{"compound": "the reaction MoO2Cl2(g) + 3 SiH4(g) → Mo(s) + SiCl2(g) + 2 SiO(g) + 6 H2(g)", "method": "ωB97M-V with measured sublimation enthalpies", "remark": "this method missed its lab check", "change in enthalpy on reaction, ΔH, at 298 K [eV]": 1.19}
{"compound": "the reaction Ru(acac)2(CO)2(g) + 2 O3(g) → Ru(s) + 12 CO(g) + 7 H2(g)", "system": "acac: acetylacetonate", "method": "ωB97M-V with measured sublimation enthalpies", "remark": "this method missed its lab check", "change in enthalpy on reaction, ΔH, at 298 K [eV]": -5.85}